We ran HSE06 on trigonal Ag2AuMg3 (P-3m1) and found that its N(E) within ~0.4 eV of EF is 0.233 states/eV per atom. We ran PBEsol on a neutral Zn vacancy defect in trigonal AuCu2Hf3Zn3 (P31m) (27-site supercell) and found that its N(E) within ~0.4 eV of EF is 0.684 states/eV per atom. When a neutral Rh-on-Ir antisite in tetragonal Ir2PtRh (P4/mmm) (32-site supercell) is calculated with BEEF-vdW, the N(E) within ~0.4 eV of EF is 1.362 states/eV per atom. When the neutral Nb self-interstitial in monoclinic C4Nb3Ta2 (C2/m) (27-site supercell) is calculated with PBEsol, the N(E) within ~0.4 eV of EF is 0.393 states/eV per atom. When monoclinic ordered Ga0.8Al0.2As0.1P0.1Sb0.8 (Cm) is calculated with MS-PBEl, the N(E) within ~0.4 eV of EF is 0.044 states/eV per atom. When neutral H in an interstitial position in trigonal Au2CuSc3Zn3 (P31m) (27-site supercell) is calculated with PBEsol, the N(E) within ~0.4 eV of EF is 0.614 states/eV per atom. When Hf at the Zr position (6-fold site) in tetragonal Ge2Zr3 (P4/mbm) (with 8.33% hafnium) is calculated with TM, the N(E) within ~0.4 eV of EF is 0.720 states/eV per atom. When a neutral Cu-on-Pt antisite (next to 11 Cu and 1 Pt) in monoclinic Cu8Pt3 (C2/m) (33-site supercell) is calculated with r2SCAN, the N(E) within ~0.4 eV of EF is 0.320 states/eV per atom.